First-principles data

With PW91, we obtain for tetragonal ordered Ba0.5Ca0.5Hf0.5Ti0.5O3 in I-4, tetragonal ((001) plane strained biaxially by -3%) (remark: doubtful: it includes the strain energy of another functional's geometry) a strain energy of 54.49 meV per atom. With optB86b-vdW, we obtain for HfNiSi in F-43m (+1.5% uniaxial strain along [001]) a strain energy of 2.390 meV per atom and a uniaxial normal stress (compression negative) of 3.243 GPa. With rev-vdW-DF2, we obtain for ZrO2 in P42/nmc (-1.5% biaxial strain in the (001) plane) a strain energy of 9.169 meV per atom and a mean in-plane normal stress in the tension-positive convention of -8.658 GPa. With PBE, we obtain for trigonal ordered Mg0.5Zn0.5O in P3m1, trigonal ((0001) biaxial strain, ε∥ = +1.5%, ε⊥ = 0) a strain energy of 4.692 meV per atom and a mean in-plane normal stress in the tension-positive convention of 4.098 GPa.